Task: estimate the RPBE//rev-vdW-DF2 result for Si2H6 on the (110) surface of molybdenum precovered with 3.6 bromine atoms per nm² (lateral cell area: 1.12 nm²) (remark: the same calculation in rev-vdW-DF2 missed its lab check on clean surfaces; it may split as it lands).
Answer: adsorption energy ΔE_ads (exothermic negative) -0.98 eV

Q: What does r2SCAN+rVV10//rev-vdW-DF2 give for the reaction 3 Ir(acac)3(g) + 10 SiH3Cl(g) → Ir3Si5(s) + 9/2 CH3CHCH2(g) + 5 SiCl2(g) + 9 CH2CO(g) + 9/2 C2H4(g) + 9/2 CO2(g) + 15 H2(g) (acac: acetylacetonate) (remark: this method missed its lab check, putting depositions too far uphill)?
A: The electronic contribution to the reaction energy is 19.30 eV, the reaction free energy at 200 °C with each gas at 1 bar is -4.38 eV, the reaction free energy at 300 °C with each gas at 1 bar is -8.77 eV and the reaction free energy at 400 °C with each gas at 1 bar is -13.15 eV.

Q: What does r2SCAN ΔSCF on r2SCAN+rVV10 geometries give for a C atom (in C12H16HfN; bonded to 3 H and C; one of 2 alike) of the adsorbed product of the step O-Hf(MeCp)2(OMe)* + NH3 → O-Hf(MeCp)2(NH2)* + MeOH (earlier: Hf(MeCp)2Me(OMe) binds at O-H and loses Me as CH4) on SiO2(101) (α-cristobalite, single SiOH: 4.9 nm⁻²) (adsorbate coverage of 0.61 per nm²) (remark: not checked against measurements; the product may have lower forms)?
A: The core-level C 1s binding-energy shift (relative to C bonded to 3 H and C in gaseous Hf(MeCp)2Me(OMe)) is 0.35 eV, the initial-state part of the C 1s shift (relative to C bonded to 3 H and C in gaseous Hf(MeCp)2Me(OMe)) is 0.85 eV and the final-state (screening) part of the C 1s shift (relative to C bonded to 3 H and C in gaseous Hf(MeCp)2Me(OMe)) is -0.50 eV.

Task: estimate the LC-ωPBE-D3(BJ)/SMD//B3LYP-D4 result for the oxidation of the Si–Si bond in the silicon cluster model Si(SiH3)F2-SiH3 by ClO⁻ in aqueous solution (reactants plus 3 explicit H2O, etchant conc. 1 M, multistep oxidative route) (remark: this method missed its lab check; rough, as its top isn't a saddle).
Answer: Gibbs free energy barrier at 25 °C (largest rise from the reactants or any preceding minimum, including off-path minima) 47.8 kJ/mol and log10 of the pseudo-first-order Eyring rate constant per bond in s⁻¹ at 25 °C and 1 mol/L etchant 4.4

Task: estimate the PBE0-D3(BJ)//ωB97X-D3(BJ) result for NCl⁺ formation from gas-phase ClNO (e⁻ + ClNO → NCl⁺ + O + 2e⁻) (remark: not checked against measurements).
Answer: 0 K thermochemical limit for the reaction 16.18 eV

Task: estimate the rev-vdW-DF2 result for CoCp2 adsorbed on bare NiSi(010), in the setting Pnma, whose b is the shortest axis (coverage 0.89 per nm², intact) (remark: partly dissociated, with a bond stretched by over 18%; the thin slab distorts; the surface is metastable, as it has a lower form).
Answer: min. d(C–Si), adsorbate C to surface Si 1.96 angstrom

Q: What does RPBE//r2SCAN+rVV10 give for the etch step *RuF4 + *F → RuF5(g) (the Ru is an adatom, and takes F from the terrace) on Ru(0001) with 1.0 F/nm² on the terrace (A = 1.01 nm² per surface cell) (remark: not checked against measurements; other bonds change too; the open-shell product is less sure)?
A: The overall barrier including desorption (largest rise from any state to a later one) is 2.94 eV.

Q: What does RPBE//rev-vdW-DF2 give for the reaction IrF3* → IrF2* + F* on Ir(111) (remark: this method puts whole depositions too far uphill)?
A: The reaction energy E_rxn, non-interacting separate adsorbates is 0.02 eV.

Q: What does PBE0-D3(BJ)//ωB97X-D3(BJ) give for the gas-phase dissociative ionization e⁻ + Mo(NtBu)Cl → MoCl⁺ + NtBu + 2 e⁻ (remark: not checked against measurements)?
A: The 0 K thermochemical limit for the reaction is 12.62 eV.

Task: estimate the ωB97M-V without VV10//ωB97X-D3(BJ) result for gaseous YCp2 (name: bis(cyclopentadienyl)yttrium).
Answer: molecular dipole moment 0.13 D

Q: What does LAK + Landauer transport give for substitutional Zn (on Ti) at the (011) twin interface in Strukturbericht C54 TiSi2 (coverage of 3.53 solute atoms per nm², with c the longest axis and a the shortest) (remark: the same calculation in r2SCAN missed its lab check on pure metals' clean boundaries; may not be converged)?
A: The additional specific resistance due to the solute is 2 fΩ m², the specific resistance is 2.82 fΩ m², the mean electron reflection probability is 63.4 % and the area-normalized Landauer conductance is 0.2251 ×10¹⁵ S/m².

Q: What does DFT-r2SCAN give for interstitial hydrogen near the Si3N4/Si(001) heterointerface (Δz = 0.5 Å into Si from interface 1, 1 N bonded in the +1 state, 1 Si in the -1 state) (remark: one site in one model; the H stays a proton, with its electrons on the stack's own atoms; its depth differs with its charge; the same calculation in HSE06 missed its lab check)?
A: The defect effective U parameter centered on charge state 0 is -0.52 eV.

Q: What does B2GP-PLYP-D3(BJ)//ωB97X-D3(BJ) give for the gas-phase dissociative ionization e⁻ + AcOMe → CH3C(O)OCH2 + H⁺ + 2 e⁻ (parent molecule: methyl acetate) (remark: this method's mean absolute error is over its lab check's limit; a structure keeps a stray imaginary mode)?
A: The 0 K thermochemical limit for the reaction is 17.69 eV.

Task: estimate the ωB97M-V//ωB97X-D3(BJ) result for gaseous InMe2Cl (name: chlorodimethylindium).
Answer: energy change of the cation on relaxation from the neutral geometry -0.80 eV

Task: estimate the PBEsol ΔSCF on r2SCAN+rVV10 geometries result for a C atom (bonded to 3 H and C) of gaseous trichloro(propyl)silane (Si(nPr)Cl3) (isolated, in vacuum).
Answer: vacuum-referenced C 1s core-level binding energy calibrated against one experimental peak 290.81 eV and XPS chemical shift of C 1s vs. C bonded to 4 H in CH4(g) -0.03 eV

Task: estimate the LDA on r2SCAN+rVV10 geometries result for the 180° domain wall on (10-10) in wurtzite Al0.574Zn0.213Hf0.213N (the zigzag inversion boundary IDB*, one random arrangement of 216 sites) (remark: not checked against measurements).
Answer: domain wall formation energy (DWE) 197 mJ/m² and average Peierls-type barrier for one-step motion of a flat domain wall 269 mJ/m²

Task: estimate the LAK on r2SCAN geometries result for an In atom (bonded to 5 O at 2.09 to 2.30 Å) in a-In–Ga–Zn–O with cation ratio In:Ga:Zn = 3:1:1 (pristine, quenched model 4) (remark: such values missed their lab check, which had only other elements; a learned potential made the glass).
Answer: ¹¹⁵In NQCC (C_Q) -159 MHz

Task: estimate the ωB97X-V result for the transition state for the gas-phase ligand-exchange reaction MoF6 + AlCl3 → MoClF5 + AlCl2F (step 1 of 2 on the singlet surface).
Answer: Mo-F bond length (bond that breaks during the reaction) 2.00 angstrom, Mayer bond order of the Mo–F bond broken in the reaction 0.46, Al-Cl bond length (bond that breaks during the reaction) 2.13 angstrom, Mayer bond order of the Al–Cl bond broken in the reaction 1.01, Mo-Cl bond distance (bond that forms during the reaction) 3.34 angstrom and Mo–Cl Mayer BO (bond made in the reaction) 0.23

Q: What does TASK on r2SCAN geometries give for Hf-substituted InGaZnO4 (R3m, 11.1% of the Ga sublattice, 1.4×10²¹ cm⁻³) (non-SOC calculation, crystal with distinct Ga and Zn layers, ordered array of charge-neutral dopants, undoped lattice constants from r2SCAN) (remark: not checked against measurements)?
A: The doped-to-undoped band velocity ratio at the Fermi surface, corrected for supercell band folding is 0.99, the spectral weight of the unfolded band at the Fermi surface is 97 %, the proportion of the band's wavefunction weight on Hf sites at E = E_F is 1.1 % and the contribution of the replaced host atom to the band at the Fermi surface before doping is 2.1 %.

Q: What does a collision-limit estimate on CCSD(T)//PBE0-D3(BJ) give for the gas-phase reaction Si(CH2tBu)(OMe)3 → Si(OMe)3 + CH2tBu (remark: not checked against measurements)?
A: The log10 of the upper-bound first-order rate constant (s⁻¹) in the high-pressure limit at 200 °C is -22.7, the log10 of the upper-bound first-order rate constant (s⁻¹) in the high-pressure limit at 300 °C is -15.1 and the log10 of the upper-bound first-order rate constant (s⁻¹) in the high-pressure limit at 400 °C is -9.7.

Q: What does HISS give for a Ge dangling bond (backed by two Ge and one O) with P in place of the Ge near the interface of HfO2 on Ge(001) (0.3 Å inside the Ge from interface 2, where its bottom (001) surface meets HfO2) (remark: one site in one model; one charge is only metastable; the same calculation in HSE06 missed its lab check)?
A: The thermodynamic charge-state transition energy (0/-1) from the top of the germanium valence band is 1.21 eV.

Q: What does PBE0-D3(BJ) give for gaseous [Ge(OMe)2]2?
A: The closest Ge-O separation between the central atom and its ligands is 1.793 angstrom, the maximum Ge-O distance between the central atom and its ligands is 2.011 angstrom, the IAO atomic charge at the Ge centre is 0.80 e, the atoms-in-molecules (AIM) charge of the central Ge atom is 1.34 e and the separation of the two central atoms is 3.176 angstrom.

Q: What does PBEsol on rescaled r2SCAN geometries give for cleavage fracture on (100) planes in AlIr in #221 (cleaved between atomic layers 1.50 Å apart, one surface Al-terminated and the other Ir-terminated) (remark: not checked against measurements)?
A: The relaxed W_sep (1×1 cell, total for the two surfaces) is 6.59 J/m2, the unrelaxed work of separation (both surfaces combined) is 7.05 J/m2 and the rigid-block cohesive strength estimated at the separation of maximum traction in r2SCAN is 36.9 GPa.

Q: What does rev-vdW-DF2 give for adsorbed SiI2CH2CHCH2 on Co/Si-terminated CoSi(100) (remark: a pose with a barely broken bond is lower; some starts fell apart, so it may be short-lived)?
A: The minimum bond length from adsorbed-species carbon to surface cobalt is 2.02 angstrom, the minimum bond length from adsorbed-species silicon to surface cobalt is 2.20 angstrom, the minimum bond length from adsorbed-species iodine to surface cobalt is 2.65 angstrom, the maximum C–C bond distance in the adsorbate is 1.52 angstrom, the intramolecular C–Si bond length of the adsorbed species is 1.93 angstrom and the longest silicon-iodine bond length in the adsorbate is 2.78 angstrom.

Task: estimate the transition-state theory on PBE0-D3(BJ) result for the gas-phase reaction TiH(OiPr)3 → Ti(OiPr)2 + iPrOH (remark: not checked against measurements; the saddle lies below the separated products; the products need a change of spin).
Answer: lg(k∞/s⁻¹) at T = 200 °C -13.0, lg(k∞/s⁻¹) at T = 300 °C -8.4 and lg(k∞/s⁻¹) at T = 400 °C -5.2

Q: What does DFT-r2SCAN give for GaAs (gallium(III) arsenide) in #216 (compression ∥ [110], all other σ_ij = 0)?
A: The interatomic distance of the most elongated Ga-As neighbor pair at 0% strain in compression is 2.455 angstrom, the interatomic distance of the most elongated Ga-As neighbor pair at 0.8% strain in compression is 2.455 angstrom, the interatomic distance of the most elongated Ga-As neighbor pair at 2% strain in compression is 2.453 angstrom, the interatomic distance of the most elongated Ga-As neighbor pair at 4% strain in compression is 2.452 angstrom, the interatomic distance of the most elongated Ga-As neighbor pair at 6% strain in compression is 2.448 angstrom and the interatomic distance of the most elongated Ga-As neighbor pair at 8% strain in compression is 2.445 angstrom.

Task: estimate the DFT-r2SCAN result for Bi segregated at the Σ3 (111)[1-10] symmetric tilt grain boundary in fcc Cu (solute coverage of one atom per 0.66 nm²) (remark: not checked against measurements).
Answer: free-surface segregation energy, ΔE_seg^FS, relative to substitutional solute in bulk Cu, for the lowest-energy site on either fracture surface (negative = segregation favored) -2.79 eV

Q: What does ωB97M-V/SMD//B3LYP-D4 give for the first intermediate in the aqueous cleavage of the Sn-O bond of Sn(OH)3-OSi(OH)3 (a cluster model of a silicate of Sn) by HF with H3O⁺ (3 further explicit waters, etchant at 1 mol/L, its parts already together, a path on which the metal first binds the new group; at this point: with the bond whole and a new group other than water on the metal)?
A: The Sn-O WBO (bond to leaving group) is 0.57, the partial charge on the central Sn from IAO population analysis is 2.04 e, the IAO charge on the leaving O is -1.04 e and the WBI of the newly formed Sn–F bond is 0.45.

Q: What does rev-vdW-DF2 with spin-orbit coupling give for a 5-layer stack of BN in Ab Bc Ca Bc Ca stacking (registry given bottom first, anions in caps) (remark: not checked against measurements)?
A: The VBM at K relative to the vacuum level above is -5.763 eV, the layer-projected weight of the valence band maximum (VBM) on layer 1 from the bottom is 100 %, the layer-projected weight of the valence band maximum (VBM) on layer 2 from the bottom is 0.00 %, the layer-projected weight of the valence band maximum (VBM) on layer 3 from the bottom is 0.00 %, the layer-projected weight of the valence band maximum (VBM) on layer 4 from the bottom is 0.00 % and the layer-projected weight of the valence band maximum (VBM) on layer 5 from the bottom is 0.00 %.

Task: estimate the r2SCAN+rVV10 result for wurtzite Ga0.75Sc0.25N with La on 12.5% of the cation sites (stress-free, one quasi-random Ga30Sc12La6N48 cell, lowest unconstrained path found for polarization reversal in 48 formula units) (remark: not checked against measurements).
Answer: ΔE_sw (switching barrier) 53.0 meV per formula unit

Q: What does DFT-r2SCAN give for an O atom (bonded to 3 Ga; 1.70 Å from the defect) at interstitial H (charge -1; as a hydroxyl; nearest metals Ga at 2.5 Å, Ga at 2.6 Å, Ga at 2.6 Å, Ga at 2.6 Å and In at 2.6 Å) in amorphous In-Ga-Zn oxide (In:Ga:Zn = 1:2:1) (remark: not checked against measurements; a learned potential made the glass; metals trap two of the electrons, and in HSE06 such forms are almost never as stable as charge +1; without the cell's charged background, about 0.2 eV higher per unit of positive charge; with the core hole its sign may differ)?
A: The initial-state chemical shift of the O 1s binding energy from its mean in the defect-free film is -0.13 eV and the initial-state O 1s core-level binding energy shift relative to the same atom in the defect-free structure is 0.17 eV.

Task: estimate the DFT-PBEsol result for Ti (titanium) in #194 (under (10-10)[-12-10] shear, all other stress components relaxed) (remark: the same calculation in r2SCAN missed its lab check; in r2SCAN the structure is unstable, or nearly so, even before it's strained; sensitive to the electronic smearing; earlier instabilities weren't tested).
Answer: ideal shear strength τ_max (first peak of true stress vs. strain) 2.86 GPa